{"compound": "4H-SiC", "system": "chlorine–titanium defect pair (Cl_C–Ti_Si), 4H polytype, charge -1, spin 1, on the quasi-cubic site of C and the quasi-cubic site of Si, about Cs symmetry", "method": "DD-PBE0 on HSE06 geometries", "total net spin on carbon atoms [electrons]": 0.32, "total net spin on chlorine atoms [electrons]": 0.08, "total net spin on silicon atoms [electrons]": 0.39, "total net spin on titanium atoms [electrons]": 1.22}
{"compound": "monoclinic HfO2", "space_group": "P21/c, #14", "system": "carbon–tungsten defect pair (C_O–W_Hf), charge -2, spin 1, on the O site with 4 Hf at a mean 2.20 Å, about C1 symmetry", "method": "HSE06", "total net spin on carbon atoms [electrons]": 0.08, "total net spin on hafnium atoms [electrons]": 0.16, "total net spin on oxygen atoms [electrons]": 0.36, "total net spin on tungsten atoms [electrons]": 1.40}
{"compound": "cubic C", "space_group": "Fd-3m, #227", "system": "nitrogen-vacancy (NV) center (N_C–Va_C), charge 0, spin 1/2, about Cs symmetry", "method": "r²SCAN on HSE06 geometries", "remark": "may be spin-contaminated", "total net spin on carbon atoms [electrons]": 0.97, "total net spin on nitrogen atoms [electrons]": 0.03}
{"compound": "cubic InP", "space_group": "F-43m, #216", "system": "carbon–vacancy defect pair (C_P–Va_P), charge +1, spin 1/2, about Cs symmetry", "method": "r²SCAN on HSE06 geometries", "remark": "this charge is never the stable one", "total net spin on carbon atoms [electrons]": 0.01, "total net spin on indium atoms [electrons]": 0.69, "total net spin on phosphorus atoms [electrons]": 0.30}
{"compound": "orthorhombic Si2N2O", "space_group": "Cmc21, #36", "system": "carbon–nitrogen defect pair (C_N–N_O), charge -1, spin 1/2, about C1 symmetry", "method": "r²SCAN on HSE06 geometries", "total net spin on carbon atoms [electrons]": 0.73, "total net spin on nitrogen atoms [electrons]": 0.18, "total net spin on oxygen atoms [electrons]": 0.04, "total net spin on silicon atoms [electrons]": 0.05}
{"compound": "α-quartz SiO2", "system": "carbon–potassium defect pair (C_O–K_i), charge 0, spin 1/2, about C1 symmetry", "method": "PBEsol on HSE06 geometries", "total net spin on carbon atoms [electrons]": 0.77, "total net spin on potassium atoms [electrons]": 0.00, "total net spin on oxygen atoms [electrons]": 0.18, "total net spin on silicon atoms [electrons]": 0.05}